rev-vdW-DF2 gives F migration toward the interior of Ti₅Si₃ at its Si/Ti-terminated (0001) facet (initial state: most stable subsurface site down to 2.15 Å, final state: most stable site 2.15–4.3 Å deep, moving atom: the most weakly adsorbed of 5 F per cell (10.4 nm⁻²), others remain adsorbed) (remark: not checked against measurements) an overall barrier (without zero-point energy) of 1.42 eV, a zero-point correction to the barrier of 0 eV and a rate prefactor (300 °C) of 3.4e+12 s⁻¹. transition-state theory on r²SCAN+rVV10 gives the reaction PH3(g) → PH2* + H* (dissociative adsorption; PH2 goes to the Ga atom and H to the N atom) at two bonded surface atoms (bare Ga and bare N) on pristine GaN(112̄0) (in-plane supercell area of 1.14 nm²) (remark: this method missed its lab check on barriers) a log10 of the rate of crossing the barrier in s⁻¹ (from the gas at 1 Torr, per free site, 700 °C) of 2.1, a log10 of the rate of crossing the barrier in s⁻¹ (from the gas at 1 Torr, per free site, 900 °C) of 2.3, a log10 of the rate of crossing the barrier in s⁻¹ (from the gas at 1 Torr, per free site, 1100 °C) of 2.5, a log10 of the rate constant of crossing the barrier in s⁻¹ (from the adsorbed state, 700 °C) of 7.5, a log10 of the rate constant of crossing the barrier in s⁻¹ (from the adsorbed state, 900 °C) of 8.5 and a log10 of the rate constant of crossing the barrier in s⁻¹ (from the adsorbed state, 1100 °C) of 9.2. r²SCAN+rVV10 predicts that the reaction Si-O + HCl → Si-Cl + H-O of one molecule with one Si-O bond in non-crystalline Si₄O₅N₂ (lowest-lying among such bonds considered) (remark: this method missed its lab check on reaction energies; a learned potential made the glass) has a reaction energy (from the free gas and the empty glass, negative if favourable) of -0.56 eV. r²SCAN+rVV10//rev-vdW-DF2 predicts that the reaction Si2H6* → SiH3SiH2* + H* on Si-terminated tetragonal MoSi2(112) precovered with 3.6 (Cp) per nm² (in-plane cell area 1.65 nm²) (remark: the same calculation in rev-vdW-DF2 missed its lab check on clean surfaces' barriers; the layer rearranges into a higher form than its reference, and a lower one may exist; the search may have missed a lower arrangement of the layer; the clean surface's cell may differ in width; it binds differently on the clean surface) has an energy of the transition state less that on the clean surface, both relative to the gas of 0.82 eV.